Simulation summary

When the (010) surface of ZrTiSi4 [Amm2] (7.2 Å film) is calculated with PBE (remark: doubtful: it includes the strain energy of another functional's geometry), the γ_surf is 1.87 J/m2.